Computed values

At the PET-OMat-S (machine-learned potential) level, trigonal RuCo2Si6 (P-3m1) shows a cell volume per atom of 13.6 A^3/atom. According to SevenNet-0 (machine-learned potential), LuAg2NiO4 (C2/m) has a bulk modulus B_0 of 102 GPa. At the vdW-DF-C09 level, tetragonal Ti3GeO8 (P4/mmm) (remark: doubtful: it includes the strain energy of another functional's geometry) shows a ΔE_f of -2.67 eV per atom. At the DFT (PBEsol) level, trigonal ordered Cd0.5Zn0.5O (P3m1) (biaxially strained by -1% in the (0001) plane) shows a perpendicular strain ε_⊥ along the (0001) normal of 0.964 %. According to PBE+D3, rhombohedral AlInGa2S6 (R3) (uniaxial strain ε = -1.5% along [11-20]) has a cell volume per atom of 19.1 A^3/atom. At the r2SCAN+D4 level, MgZnO2 (P3m1) (-3% biaxial strain in the (10-10) plane) shows an electron effective mass m* of 0.34 m₀. At the MACE-MPA-0 (machine-learned potential) level, rhombohedral InAl2GaSe6 (R3) (remark: without LO-TO splitting) shows a highest-frequency Γ mode without LO–TO splitting of 254 1/cm. According to DFT (PBEsol), orthorhombic TiNbN2 (Pmm2) has a bulk modulus B_0 of 301 GPa. According to PBE+D3(BJ), rhombohedral In2SSeTe (R3m) (using the Sb2SSeTe cell parameters) has an avg. NN distance r_NN of 2.799 Å and a mean In-site bond distance (CN = 6) of 2.840 Å. At the rVV10 level, orthorhombic WTe3O12 (Pmm2) shows a mass density of 6.376 g/cm^3, an avg. NN distance r_NN of 1.901 Å, an a of 3.808 Å, a b-axis lattice constant of 3.871 Å, a unit-cell edge length c of 13.40 Å and a mean Te-site bond distance (CN = 5) of 1.976 Å. At the HSE06 hybrid DFT level, orthorhombic Ba2CoVO6 (Pmm2) shows a theoretical bandgap energy of 0.00 eV. At the revPBE+D3(BJ) level, tetragonal Ge2SiC (P-4m2) (biaxially strained by -2% in the (001) plane) shows a cell volume per atom of 15.7 A^3/atom. According to DFT (PBE), NaMn2InTe4 (I-42m) (+3% uniaxial strain along [110]) has an average transverse strain of -1.187 %. According to DFT-LDA, tetragonal AuI (P42/ncm) (biaxially strained by +4.5% in the (001) plane) has an energy difference ΔE with respect to the unstrained lattice of 12.52 meV atom⁻¹ and a mean in-plane normal stress in the tension-positive convention of 1.301 GPa. According to DFT (PBE), hexagonal EuLuCl6 (P-6) has a N(E) within ~0.2 eV of E_F of 0.905 states/eV per atom, a spin polarisation of the electronic states near the Fermi level of 98.46 % and a maximum local spin moment of 6.296 μB. According to rigid-ion Morse (force field), tetragonal Ba2ZrSnO6 (P4/mmm) has a C44 of 89.40 GPa, a VRH Poisson's ratio of 0.254, a polycrystalline P-wave velocity of 6.657 km/s, a transverse elastic wave velocity in the polycrystal of 3.824 km/s and a Debye temperature derived from elastic moduli of 519.6 K. At the DFT-LDA level, hexagonal SbVSe4 (P-6m2) (uniaxial strain ε = +0.5% along [11-20]) shows a magnetization M of 0.14 μ_B/atom. At the DFT-LDA level, α-PbO (P4/nmm) (biaxially strained by +1.5% in the (001) plane) shows an electron effective mass m* of 0.28 m₀. At the DFT (PBEsol) level, rhombohedral VOF (R-3) (remark: doubtful: it includes the strain energy of another functional's geometry) shows a ΔE_f of -2.38 eV per atom. At the PBE+D3(BJ) level, trigonal ordered WS0.25Se1.75 (P3m1) (uniaxial strain ε = +2.4% along [1-100]) shows an a of 3.320 Å, a unit-cell edge length c of 25.32 Å, a mass density of 9.201 g/cm^3, an avg. NN distance r_NN of 2.516 Å, a minimum first-shell coordination distance d_min of Se of 2.533 Å and a maximum first-shell bond length around selenium of 2.559 Å. According to DFT (PBEsol), orthorhombic B2AlSb3 (Imm2) (remark: doubtful: the gap is so narrow that the bands may be crossed or inverted) has a theoretical lowest direct band-gap energy E_dir of 0.411 eV. According to LAK, monoclinic HfTiNb2N4 (P2/m) (uniaxial strain ε = +0.5% along [001]) has a N(E) within ~0.2 eV of E_F of 0.393 states/eV per atom, an energy difference ΔE with respect to the unstrained lattice of 0.271 meV atom⁻¹ and a σ (uniaxial, tension positive) of 1.748 GPa. In experiments on unstrained GeTe (R3m), the optical gap is 0.5 eV. According to HSE03, α-GeTe (R3m) ((11-20) in-plane biaxial strain of +1.6%, no out-of-plane cell relaxation) has a theoretical bandgap energy of 0.54 eV. At the DFT (PBEsol) level, rhombohedral CsLiNb2O6 (R3m) shows a theoretical bandgap energy of 2.92 eV. At the SCAN level, rhombohedral YLuO3 (R32) (remark: doubtful) shows a hole conductivity effective mass (directional harmonic mean) of 2.007 m₀. At the DFT (PBEsol) level, cubic YPtSn (F-43m) shows a C44 of 29.14 GPa, a VRH Poisson's ratio of 0.348, a polycrystalline P-wave velocity of 4.000 km/s, a transverse elastic wave velocity in the polycrystal of 1.931 km/s and a Debye temperature derived from elastic moduli of 225.3 K. At the rev-vdW-DF2 level, GaAlB2P4 (Pmm2) shows a cell volume per atom of 16.4 A^3/atom. According to SevenNet-0 (machine-learned potential), zinc-blende Si0.5Ge0.5 has an isotropic shear modulus μ (Hill approximation) of 31.46 GPa, a Hill-averaged Young's modulus of 83.07 GPa, a C11 of 114.2 GPa, a C12 of 58.29 GPa and a C44 of 34.03 GPa. At the DFT (PBEsol) level, PtNi7Ge7Si (Cm) (+1.6% biaxial strain in the (001) plane) shows an a of 11.72 Å, a b-axis lattice constant of 7.019 Å, a unit-cell edge length c of 5.271 Å, a mass density of 8.754 g/cm^3, an avg. NN distance r_NN of 2.338 Å and a minimum first-shell coordination distance d_min of Ge of 2.314 Å. At the MACE-MPA-0 (machine-learned potential) level, monoclinic RuNi3Si4 (Pm) shows a bulk modulus B_0 of 170 GPa. According to r2SCAN+D3(BJ), tetragonal MgSn5O6 (P4mm) has an a of 3.820 Å, a unit-cell edge length c of 14.23 Å, a mass density of 5.709 g/cm^3, an avg. NN distance r_NN of 2.154 Å, a minimum first-shell coordination distance d_min of Sn of 2.199 Å and a maximum first-shell bond length around tin of 2.248 Å. At the DFT (PBEsol) level, β-Ge3N4 (remark: doubtful) shows a hole conductivity effective mass (directional harmonic mean) of 5.830 m₀.